When Bi<sub>4</sub>S<sub>3</sub>Te<sub>3</sub> (C2/m) is calculated with r²SCAN+rVV10, the mean distance from the Bi site to its first shell of neighbours is 2.930 Å.